Simulation summary

With r²SCAN+rVV10, we obtain for the reaction W(CO)6 → W(CO)5* + CO* at a full inhibitor layer of butanethiol (bound by BuSH → C4H9S* + ½ H2; 6.1 per nm²) on clean (110) surface of tungsten (1.48 nm² cell) (remark: not checked against measurements; other bonds change too; the inhibitors move aside, over an unknown barrier; the top may be a constrained point on the way into the layer) a transition-state energy (relative to the separated reactants) of 5.06 eV and a shift of the transition-state energy by the inhibitor (inhibited less uninhibited surface, each at its best site) of 10.50 eV. With HSE06-D3(BJ)//r²SCAN+rVV10, we obtain for the reaction Hf(NMe2)4 → HfC8H24N4(H)* (in which the surface's O-H bond parts, with what it took from the surface in brackets; Hf(NMe2)4 = tetrakis(dimethylamido)hafnium) at a full inhibitor layer of butyltrihydroxysilane (bound by Si(nBu)(OH)3 + OH* → SiC4H11O3* + H2O; 4.2 per nm²) on non-crystalline HfO2 with 6.7 surface OH groups per square nanometer (1.19 nm² cell) (remark: not checked against measurements; from a constrained structure, not a true saddle; one patch of a glass that a learned potential made; the reference layer relaxed to a lower form; the top may be a constrained point on the way into the layer) a transition-state energy (relative to the separated reactants) of 0.35 eV. With rev-vdW-DF2//r²SCAN+rVV10, we obtain for the reaction Ru(acac)3 → C15H20O6Ru* + H* (by C-H scission; Ru(acac)3 = tris(acetylacetonato)ruthenium) on clean (111) surface of copper (1.48 nm² cell) (remark: r2SCAN+rVV10 missed its lab check on barriers) a transition-state energy (relative to the separated reactants) of 0.30 eV.